Crystal  Space group  Functional  Nearest neighbours (Ba–Se) [Å]  Nearest neighbours (Ba–Ba) [Å]
Ba3Se  R-3m  r2SCAN+rVV10  3.27  4.57